BeTe (beryllium telluride) [F-43m, no. 216] was studied in BLYP, where its formation energy equals -0.46 eV per atom.
Within HSE06, YFe3 [R-3m, no. 166] is found to have a formation energy of 0.04 eV per atom.
Within HSE06, half-Heusler TiNiSb is found to have a formation energy of -0.61 eV per atom.
Within PBEsol, LiGaO2 [Pna21] is found to have a formation energy of -2.07 eV per atom.